Computed values

According to DD-PBE0 on HSE06 geometries, the (H(i) + F(i)) complex in m-ZrO2 (charge +1, spin 1/2, about C1 symmetry, nucleus: Zr with 7 O at 2.06 to 2.27 Å, 3.06 Å from the atom with the most spin) (remark: the isotropic part lacks core polarization) has an axial hyperfine parameter b of ⁹¹Zr (defined by A∥ = a + 2b) of -0.12 MHz.